First-principles data

transition-state theory on optB88-vdW//r2SCAN+rVV10 run on clean Ru(0001) surface, RuO4 adsorbed on a full inhibitor layer of HCOOH (bound by HCOOH → CHO2* + ½ H2; 7.6 per nm²), less one molecule per cell,, 1.57 nm² supercell, gas pressure 10 Pa (remark: not checked against measurements; the inhibitors move aside, over an unknown barrier; with estimated vibrations) finished: log10 of the equilibrium fractional coverage by the intact molecule, ignoring reactions (250 °C) = 0.0
transition-state theory on rev-vdW-DF2//r2SCAN+rVV10 run on clean W(110) surface, tetrakis(dimethylamido)hafnium adsorbed on a full inhibitor layer of diethyl sulfide (bound by Et2S → C2H5S* + C2H5*; 2.7 per nm²), 1.48 nm² supercell, gas pressure 10 Pa (remark: not checked against measurements; with estimated vibrations) finished: log10 of the equilibrium fractional coverage by the intact molecule, ignoring reactions (250 °C) = -10.0
transition-state theory on optB88-vdW//r2SCAN+rVV10 run on clean Mo(110) surface, bis(tert-butylimido)bis(dimethylamido)molybdenum adsorbed on a full inhibitor layer of butanethiol (bound by BuSH → C4H9S* + ½ H2; 5.9 per nm²), less one molecule per cell,, 1.54 nm² supercell, gas pressure 10 Pa (remark: not checked against measurements; its electronic state is in doubt; with estimated vibrations) finished: log10 of the equilibrium fractional coverage by the intact molecule, ignoring reactions (250 °C) = -6.8
transition-state theory on r2SCAN+rVV10 run on amorphous TiO2 with 4.1 OH per nm², tetrakis(dimethylamido)titanium adsorbed on a full inhibitor layer of butanethiol (bound by BuSH + OH* → C4H9S* + H2O; 2.7 per nm²), 1.46 nm² cell, gas at 10 Pa (remark: not checked against measurements; one patch of a glass that a learned potential made; with estimated vibrations) finished: log10 of the equilibrium fractional coverage by the intact molecule, ignoring reactions (250 °C) = -6.9
transition-state theory on HSE06-D3(BJ)//r2SCAN+rVV10 run on amorphous Ta2O5 with 4.7 OH per nm², tricarbonyl(trimethylenemethane)ruthenium adsorbed on a full inhibitor layer of aniline (bound by aniline + OH* → C6H6N* + H2O; 3.9 per nm²), less one molecule per cell,, 1.27 nm² cell, gas at 10 Pa (remark: not checked against measurements; one patch of a glass that a learned potential made; the slab has a lower form; with estimated vibrations) finished: log10 of the equilibrium fractional coverage by the intact molecule, ignoring reactions (250 °C) = -8.2
transition-state theory on rev-vdW-DF2//r2SCAN+rVV10 run on bare TiN(100), tetrakis(dimethylamido)hafnium adsorbed on a full inhibitor layer of aniline (bound by aniline → C6H6N* + ½ H2; 4.5 per nm²), less one molecule per cell,, 1.78 nm² cell, gas at 10 Pa (remark: not checked against measurements; with estimated vibrations) finished: log10 of the equilibrium fractional coverage by the intact molecule, ignoring reactions (250 °C) = -10.4
transition-state theory on ωB97M-V//r2SCAN+rVV10 run on amorphous SiO2 with 4.1 OH per nm², HfCl4 adsorbed on a full inhibitor layer of (dimethylamino)trimethylsilane (bound by SiMe3(NMe2) + H* → SiC3H9* + C2H7N; 2.8 per nm²), less one molecule per cell,, 1.45 nm² cell, gas at 10 Pa (remark: not checked against measurements; one patch of a glass that a learned potential made; the slab has a lower form; with estimated vibrations) finished: log10 of the equilibrium fractional coverage by the intact molecule, ignoring reactions (250 °C) = -3.1
transition-state theory on rev-vdW-DF2//r2SCAN+rVV10 run on clean Cu(111) surface, MoCl5 adsorbed on a full inhibitor layer of ethanol (bound by EtOH → C2H5O* + ½ H2; 4.7 per nm²), less one molecule per cell,, 1.48 nm² supercell, gas pressure 10 Pa (remark: not checked against measurements; the inhibitors move aside, over an unknown barrier; with estimated vibrations) finished: log10 of the equilibrium fractional coverage by the intact molecule, ignoring reactions (400 °C) = 0.0
transition-state theory on optB88-vdW//r2SCAN+rVV10 run on Co native oxide surface model: wurtzite CoO(0001), 5.7 OH/nm², all bridging, tetrakis(dimethylamido)hafnium adsorbed on a full inhibitor layer of aniline (bound by aniline + OH* → C6H6N* + H2O; 3.6 per nm²), less one molecule per cell,, 1.40 nm² supercell, gas pressure 10 Pa (remark: not checked against measurements; this method nearly closes the oxide's gap; with estimated vibrations) finished: log10 of the equilibrium fractional coverage by the intact molecule, ignoring reactions (250 °C) = -4.2
transition-state theory on r2SCAN+rVV10 run on amorphous Si3N4, surface groups: 4.3 NH2/nm² + 4.3 NH/nm², dichlorodimethylsilane adsorbed, 1.16 nm² supercell, gas pressure 10 Pa (remark: not checked against measurements; one patch of a glass that a learned potential made; the slab has a lower form) finished: log10 of the equilibrium fractional coverage by the intact molecule, ignoring reactions (250 °C) = -8.7
transition-state theory on HSE06-D3(BJ)//r2SCAN+rVV10 run on amorphous Al2O3 with 7.2 OH per 100 Å² of surface, MoOCl4 adsorbed on a full inhibitor layer of ethanol (bound by EtOH + OH* → C2H5O* + H2O; 5.4 per nm²), less one molecule per cell,, 1.11 nm² supercell, gas pressure 10 Pa (remark: not checked against measurements; one patch of a glass that a learned potential made; the slab has a lower form; with estimated vibrations) finished: log10 of the equilibrium fractional coverage by the intact molecule, ignoring reactions (400 °C) = -7.8
transition-state theory on ωB97M-V//r2SCAN+rVV10 run on amorphous HfO2 with 6.7 OH per 100 Å² of surface, (cyclopentadienyl)tris(dimethylamido)hafnium adsorbed on a full inhibitor layer of butanoic acid (bound by nPrCOOH + OH* → C4H7O2* + H2O; 5.0 per nm²), less one molecule per cell,, 1.19 nm² supercell, gas pressure 10 Pa (remark: not checked against measurements; one patch of a glass that a learned potential made; with estimated vibrations) finished: log10 of the equilibrium fractional coverage by the intact molecule, ignoring reactions (250 °C) = -4.9
transition-state theory on HSE06-D3(BJ)//r2SCAN+rVV10 run on amorphous InGaZnO4 with 6.9 OH per 100 Å² of surface, HfCl4 adsorbed on a full inhibitor layer of butanethiol (bound by BuSH + OH* → C4H9S* + H2O; 5.2 per nm²), less one molecule per cell,, 1.16 nm² supercell, gas pressure 10 Pa (remark: not checked against measurements; one patch of a glass that a learned potential made; the slab has a lower form; with estimated vibrations) finished: log10 of the equilibrium fractional coverage by the intact molecule, ignoring reactions (250 °C) = -4.8
transition-state theory on r2SCAN+rVV10 run on Cu2O(100) surface bearing 5.6 bridging OH groups per nm², representing the native oxide of copper, Hf(NO3)4 adsorbed, 1.43 nm² supercell, gas pressure 10 Pa (remark: not checked against measurements) finished: log10 of the equilibrium fractional coverage by the intact molecule, ignoring reactions (250 °C) = 0.0